DFT results

[r2SCAN] C11b-WSi2(110)/B1-TaN(111) (7 atomic planes, Ta-terminated)/C11b-WSi2(110) stack, listed from the bottom up, matched at 3:7:3 surface cells, strained by up to 3.4%, each crystal's close-packed rows turned from the last one's by 19° then 19° (remark: an idealized interface; a lower structure may exist): net Bader charge per unit area of the lower WSi2 = -3.9 e/nm², electrons lost per unit area by the TaN (Bader analysis, negative if gained) = 7.8 e/nm², areal net Bader charge of the upper WSi2 = -3.9 e/nm²